First-principles data

B3 aluminum antimonide, C replacing Sb by DD-RSH-CAM -> nearest-neighbour C–Al distance, charge state -1 2.06 Å, displacement of C from the lattice site in charge state -1 0.01 Å
Cl loss from TiCl3* to give TiCl2* and Cl* on the Si-terminated (111) facet of C54-type TiSi2 already carrying 13.2 Si adatoms per nm², periodic surface cell of 1.36 square nanometres by optB88-vdW//rev-vdW-DF2 (remark: the same calculation in rev-vdW-DF2 missed its lab check on clean surfaces' barriers; the search may have missed a lower arrangement of the layer) -> forward activation barrier from the adsorbed reactant 0.68 eV
gaseous Hf(NMe2)2(OEt)⁺, singlet, cation of: bis(dimethylamido)(ethoxo)hafnium by ωB97X-D3(BJ) -> vibrational zero-point energy 6.421 eV
gas-phase dissociative ionization e⁻ + SiF(OMe)3 → Si(OMe)3⁺ + F + 2 e⁻ by PBE0-D3(BJ)//ωB97X-D3(BJ) (remark: not checked against measurements) -> thermochemical onset at 0 K 12.96 eV
a free-standing (100) film of 8 cation layers cut from tetragonal (P42/nmc) ZrO2, indexed on a 3.6 × 3.6 × 5.2 Å cell, with 1 × (3 O replaced by 2 N) on each face per 37 Å² cell by HSE06 on r2SCAN+rVV10 geometries (remark: not checked against measurements; it may have no barrier to the lower form; only metastable; the k-mesh can miss a band edge) -> mean IE of the two faces 6.18 eV, EA (average of both surfaces) 1.56 eV, calculated energy band gap (counting any surface states) 4.61 eV
cubic carbon (space group Fd-3m), (111)[11-2] shear at a constant hydrostatic pressure of 4 GPa, other stress components relaxed, stress and strain relative to the hydrostatic state by r2SCAN meta-GGA -> interatomic distance of the C-C neighbours stretched most by the load at 17.5% strain in shear 1.606 Å, interatomic distance of the C-C neighbours stretched most by the load at 21% strain in shear 1.621 Å, interatomic distance of the C-C neighbours stretched most by the load at 24.5% strain in shear 1.637 Å, interatomic distance of the C-C neighbours stretched most by the load at 28% strain in shear 1.651 Å, interatomic distance of the C-C neighbours stretched most by the load at 31.5% strain in shear 1.680 Å, interatomic distance of the C-C neighbours stretched most by the load at 33.2% strain in shear 1.713 Å
a 3-atom Pt cluster on monolayer 1T-SnS2, lowest form found, including any reaction with the surface by r2SCAN+rVV10 (remark: this method missed its lab check; it reacts with the surface, and a lower structure may well be missing) -> energy gain per atom on clustering of isolated adatoms (positive if clustering is favorable) 0.68 eV, formation energy per atom with respect to bulk metal 0.46 eV, E_bind per atom, free-atom reference (positive = stable) 5.65 eV
amorphous SiO2 film surface carrying 4.1 fluorine atoms per nm², ligand transfer F* + Si(CH3)4 → CH3* + SiF(CH3)3, which hands CH3 to a top Si atom (originally bonded to 3 O and 1 F), in-plane supercell area: 1.45 nm2 by rev-vdW-DF2//r2SCAN+rVV10 (remark: not checked against measurements; one patch of a glass that a learned potential made) -> adsorption energy of the reactant in the initial state, negative when bound -0.41 eV, reaction energy from the separated reactants to the separated products -0.25 eV, final-state energy before desorption, relative to the separated reactants -0.34 eV, energy change on desorption of the gaseous product 0.08 eV
F + Zr system (two neutral atoms in free space), ΔE = E_pair − ΣE_atom, lowest electronic state identified by scalar-relativistic r2SCAN (remark: not checked against measurements; r2SCAN's free Zr atom has a configuration that isn't the lowest in CCSD(T)) -> V(r = 0.8 Å) 135.7 eV, V(r = 0.9 Å) 78.29 eV, V(r = 1 Å) 45.61 eV, V(r = 1.1 Å) 26.07 eV, V(r = 1.2 Å) 13.72 eV, V(r = 1.3 Å) 5.653 eV
Ga + Xe system (two neutral atoms in free space), ΔE = E_pair − ΣE_atom, lowest electronic state identified by scalar-relativistic LDA (remark: not checked against measurements) -> V(r = 2.2 Å) 1.978 eV, V(r = 2.4 Å) 0.804 eV, V(r = 2.6 Å) 0.223 eV, V(r = 2.8 Å) -0.048 eV, V(r = 3 Å) -0.156 eV, V(r = 3.25 Å) -0.182 eV
dissociative electron capture by gaseous AlI2 to give AlI⁻ and atomic iodine by PBE0-D3(BJ)//ωB97X-D3(BJ) (remark: not checked against measurements) -> thermochemical onset at 0 K 1.25 eV
polar o-phase (Pca21) HfO2 (101) film with 8 layers of metal ions and vacuum on both sides, polar along c, each face carrying 3 NH3 per 36 Å² surface cell by PBEsol on r2SCAN+rVV10 geometries (remark: not checked against measurements; includes the effect of the field from its faces' net charge; it may have no barrier to the lower form; only metastable) -> surface excess energy per unit area relative to the parent crystal and gaseous NH3 at 0 K, averaged over both sides 0.595 J/m2, relative energy (references: bulk monoclinic P21/c and free NH3, 0 K) 229.0 meV per cation, binding energy per adsorbed NH3 relative to the pristine film (negative for favorable binding) -1.041 eV
amorphous InGaZnO4 (cooled at 270 K/ps), Ga atom (bonded to 5 O; 3.88 Å from the defect) at an O vacancy holding two H (charge 0; as two H on metals; the missing O was bonded to 3 Zn; nearest metals Zn at 1.6 Å, Zn at 2.1 Å, Zn at 2.3 Å, Zn at 3.1 Å and In at 3.7 Å) by r2SCAN meta-GGA (remark: not checked against measurements; a learned potential made the glass; with the core hole its sign may differ) -> Ga 1s BE shift (initial state only) vs. mean Ga BE of the defect-free film 0.10 eV, Ga 1s BE shift (initial state only, same atom, defective minus pristine) -0.04 eV
Ru (space group P63/mmc), (20-21) surface, unreconstructed, terrace ending in a close pair of planes, vicinal to (10-11), second lowest-energy edge termination in PBEsol, whose least coordinated atom is Ru with 6 neighbours by LDA on rescaled PBEsol geometries (remark: not checked against measurements) -> surface energy γ 4.02 J/m2
dissociative electron attachment to gas-phase B2(OH)4 yielding B(OH)2⁻ + B(OH)2, parent molecule: tetrahydroxydiboron by B2GP-PLYP-D3(BJ)//ωB97X-D3(BJ) (remark: not checked against measurements) -> thermochemical onset at 0 K 3.90 eV
gaseous CoBr(CO)2, name: bromodicarbonylcobalt by ωB97M-V//ωB97X-D3(BJ) -> ground state multiplicity M 3